First-principles data

reaction Ti(N(CH3)2)3(Cp)* → Ti(N(CH3)2)2(Cp)* + N(CH3)2* on Al-terminated γ-TiAl(110)
functional: r²SCAN+rVV10//rev-vdW-DF2
remark: this method puts whole depositions too far uphill; the slab's lower magnetic state isn't used
reaction energy with each species adsorbed separately: -1.65 eV

H-terminated Si(110), reaction SiHSiH3(g) + H* → SiH2(SiH3)* (insertion in a surface bond) at a surface Si atom, surface supercell of 1.25 nm²
functional: HSE06-D3(BJ)//r²SCAN+rVV10
remark: not checked against measurements; a structure isn't fully relaxed
energy change on going from the separated reactants to the product: -3.04 eV

B-doped silica glass with B/Si = 4/15 (simulated as Si30B8O72), reaction B-O + NH3 → B-NH2 + H-O of one molecule with one B-O bond, mean value for 3 representative bonds
functional: r²SCAN on r²SCAN+rVV10 geometries
remark: the same calculation in r2SCAN+rVV10 missed its lab check on reaction energies; the glass is a bond-switching model
net reaction energy E_rxn (reference: molecule in vacuum and empty glass matrix, negative values favorable): 0.42 eV

amorphous SiO2 with 4.1 Si-CH3 per nm², etch step (*O)3Si(CH3) + HF(g) + NH3(g) → (*O)2SiF(CH3) + *OH + NH3(g) (HF breaking the Si-O back bond, with NH3 as the proton's relay), at the Si that starts bonded to O at 1.62, O at 1.64, O at 1.67 and C at 1.85 Å, whose 1.62 Å bond breaks, 1.45 nm² cell
functional: RPBE//r²SCAN+rVV10
remark: not checked against measurements; may include the release of crowding strain; one patch of a glass that a learned potential made; one site of one small amorphous model
E(separated products) − E(separated reactants): -0.02 eV
ΔE_rxn from isolated reactants to adsorbed products (before desorption): -0.13 eV

*AlH2 → *AlH + *H over Mo(110)
functional: rev-vdW-DF2
remark: this method puts whole depositions too far uphill
reaction energy with each species adsorbed separately: -0.22 eV

the reaction Al(CH2CHCH2)Cl* → AlCl* + CH2CHCH2* on Al/Ir-terminated IrAl(110)
functional: optB88-vdW//rev-vdW-DF2
remark: this method puts whole depositions too far uphill
reaction energy with each species adsorbed separately: -0.40 eV

bare TiN(100), reaction butanal → C4H7O* + H* (by C-H scission, on the surface's metal atoms), 1.16 nm² cell
functional: optB88-vdW//r²SCAN+rVV10
remark: not checked against measurements
ΔE_rxn (separated reactants → adsorbed products): -1.26 eV

decomposition of surface-bound SiCl2SiCl3 to surface-bound SiCl3 and SiCl2 on silicon-terminated CoSi2(111)
functional: rev-vdW-DF2
remark: not checked against measurements
reaction energy with each species adsorbed separately: -0.72 eV